{"compound": "beta-indium monoselenide", "system": "nanosheet, 1 layer", "method": "PBE+D3(BJ)", "mean electron effective mass [m_e]": 0.18}
{"compound": "Mg2SiGeN4", "space_group": "Pc", "method": "PBE+D3", "mean electron effective mass [m_e]": 0.30}
{"compound": "GaBAl6N8", "space_group": "F-43m", "method": "PBE+D3", "mean electron effective mass [m_e]": 0.42}
{"compound": "Mo2MgCdO8", "space_group": "P2", "method": "r2SCAN", "mean electron effective mass [m_e]": 1.69}
{"compound": "Li6AsPO8", "space_group": "Pm", "method": "PBE+D3(BJ)", "mean electron effective mass [m_e]": 0.78}
{"compound": "InAlMgS4", "space_group": "Imma", "method": "LDA", "mean electron effective mass [m_e]": 0.36}
{"compound": "TiHfS4", "space_group": "P2/m", "method": "PBEsol", "remark": "doubtful: the gap is so narrow that the bands may be inverted", "mean electron effective mass [m_e]": 0.58}
{"compound": "CdPbTe2", "space_group": "R3m", "method": "GLLB-SC", "mean electron effective mass [m_e]": 0.31}
{"compound": "AlGa2YN4", "space_group": "P2/m", "method": "PBE", "mean electron effective mass [m_e]": 0.15}
{"compound": "AuBr", "space_group": "P42/ncm", "system": "sheet, 3 layers", "method": "LDA", "mean electron effective mass [m_e]": 0.71}
{"compound": "Pb5Se4Te", "space_group": "R-3m", "method": "LDA", "remark": "doubtful: the gap is so narrow that the bands may be inverted", "mean electron effective mass [m_e]": 0.10}
{"compound": "Zn6P3I2Br", "space_group": "P31m", "method": "PBEsol", "mean electron effective mass [m_e]": 0.18}
{"compound": "CaMg7Si4", "space_group": "P-43m", "method": "PBE", "mean electron effective mass [m_e]": 0.22}
{"compound": "MgPbSSe", "space_group": "R3m", "method": "LDA", "mean electron effective mass [m_e]": 0.26}
{"compound": "beta-GaSe", "space_group": "P63/mmc", "system": "sheet, 1 layer", "method": "r²SCAN+D4", "mean electron effective mass [m_e]": 0.17}
{"compound": "AlNaAsI", "space_group": "Fmmm", "method": "PBE", "mean electron effective mass [m_e]": 0.16}